Computed values

Task: estimate the r2SCAN with a full core hole result for an O atom (neighbours In at 2.06 Å (which has 5 O), In at 2.08 Å (5 O), In at 2.36 Å (6 O), In at 2.51 Å (6 O)) in amorphous ternary oxide containing indium and zinc in a mole ratio of 1 to 1 (pristine, quenched model 5, 1 eV broadening, energies calibrated against the measured ZnO peak) (remark: not checked against measurements; a learned potential made the glass).
Answer: O K-edge XAS peak cross-section (1st of 3 peaks) 1.14 Mb, O K-edge absorption cross section at the 2nd of 3 peaks 0.65 Mb and O K-edge XANES peak cross-section (peak 3 of 3) 0.72 Mb